DFT results

| Formula | Space group | System | Theory | Remark | Result |
|---|---|---|---|---|---|
| PtPd₃Bi₈ | R3̄ | - | HISS | - | calculated band gap 0.00 eV |
| NbMoS2Se2 | Pm | neutral S vacancy (site 3 of 4), 24-atom cell, from the pure elements | LDA | doubtful: it includes the strain energy of another functional's geometry | formation energy 4.21 eV |
| Nb7V | I4/mmm | neutral Nb vacancy (next to 12 Nb and 2 V), 32-atom cell, V-rich | vdW-DF2 | doubtful: it includes the strain energy of another functional's geometry | formation energy 1.96 eV |
| Nb₄V₂Mo₃ | P3̄m1 | (101̄0) face, 7.8 Å thick film | HSE06 | - | work function 3.79 eV |
| CsHgFCl2 | P21/m | (010) surface, 11.2 Å film | HSE06 | - | calculated band gap 4.08 eV |
| CdSiPAs | Cc | (010) face, 4.1 Å thick film | PET-OMat-S (machine-learned potential) | - | surface energy 0.47 J/m² |
| SrRh₆SbAs₃ | P6̄m2 | neutral As-on-Rh antisite (As_Rh) (4-fold site), 33-site supercell, all Δμ = 0 relative to the elemental phases | HSE06 | doubtful: it includes the strain energy of another functional's geometry | formation energy 2.70 eV |
| Sr₂Ru₂O₇ | I4₁/amd | substitutional Cl impurity at the O site (Cl_O) (next to 4 Sr), 1/28 substitution | PBEsol | doubtful | substitution energy 1.57 eV |
| Pt₂AgGa₂ | P4/mbm | (100) face, 7.4 Å thick film | r²SCAN | doubtful | work function 4.88 eV |
| Pd₃Pb₂Se₂ | R3̄m | substitutional Sb impurity at the Pb site (Sb_Pb) (6-fold site), 1/8 substitution | HSE06 | - | density of states within about 0.4 eV of the Fermi level 0.227 states/eV per atom |
| Mg2ZnSb2 | P3m1 | Ga substituting for Zn, 1 in 9 | HSE06 | - | calculated gap between filled and empty levels 0.000 eV |
| KCl2 | C2/m | (001) surface, 8.8 Å film | r²SCAN | - | calculated band gap 2.87 eV |
| BaCa2Ag3O6 | C2/m | - | SevenNet-l3i5 (machine-learned potential) | - | formation energy -1.42 eV per atom |
| Cs2NaLi2Br5 | C2/m | - | WC | - | electron effective mass 0.34 electron masses |
| In₅AlP₂As₄ | P3m1 | neutral P vacancy (V_P) (next to 4 In), 48-site supercell, all Δμ = 0 relative to the elemental phases | r2SCAN+rVV10 | - | formation energy 2.68 eV |
| NaZn₂InS₄ | Cm | - | PBEsol | doubtful | static dielectric constant 10.1 |
| LiOsCl6 | C2/m | neutral Cl-on-Li antisite, 32-atom cell | rVV10 | - | net spin moment of the cell 0.000 μB; largest spin moment on one atom 1.589 μB |
| Cu₄Hg₂Si₂Te₇S | P1 | - | PBEsol | - | volume 26.3 Å³ per atom |
| In4PAs3 | R-3m | (11-20) surface, 4.0 Å film | PBEsol | - | density of states within about 0.2 eV of the Fermi level 0.386 states/eV per atom |
| RuSe2 | Pa-3 | (001) surface, 9.0 Å film | HSE06@PBE | - | electron affinity 4.10 eV |
| W₅Ag₂ | C2/m | - | PBEsol | - | volume 15.9 Å³ per atom |
| orthorhombic PVO₄ | Cmcm | - | PBEsol+DMFT | not the ground state | largest lasting moment of a d shell in the paramagnet 1.979 μB; largest instantaneous moment of a d shell 2.158 μB |
| KRbCoF₆ | F4̄3m | - | CHGNet 0.3.0 (machine-learned potential) | - | volume 17.0 Å³ per atom |
| Pt₂Ge | P31m | substitutional W impurity at the Pt site (W_Pt) (11-fold site), 1/18 substitution | optB88-vdW | doubtful: it includes the strain energy of another functional's geometry | substitution energy 1.75 eV |
| SrMoNiP₂ | I4̄m2 | (100) face, 5.8 Å thick film | PET-OMat-S (machine-learned potential) | - | surface energy 1.35 J/m² |
| SrCaS₂O₈ | P3̄m1 | substitutional Cl impurity at the O site (Cl_O) (1-fold site), 1/24 substitution | PBE0 | doubtful | calculated widest gap near the Fermi level 3.154 eV |
| Nb₃VO₁₀ | Pm | - | r2SCAN+D3(BJ) | - | volume 12.2 Å³ per atom |
| BaSrPt₂Ga₂ | P3̄m1 | - | HSE06 | - | calculated band gap 0.00 eV |
| Ti₃TaAl₂C₂ | P3m1 | (112̄0) face, 6.1 Å thick film | r²SCAN | - | surface energy 2.67 J/m² |
| Pt3Al | I4/mcm | - | LDA | - | density of states within about 0.4 eV of the Fermi level 0.499 states/eV per atom |
| Ca₄Mn₅CuNi₂As₈ | Fmm2 | - | PET-OMat-S (machine-learned potential) | - | transverse speed of sound in a polycrystal 1.734 km/s; elastic Debye temperature 223.3 K |
| InGa₃TeSe₃ | P3m1 | substitutional Cl impurity at the Se site (Cl_Se) (site 2 of 3), 1/12 substitution | rVV10 | - | substitution energy 0.13 eV |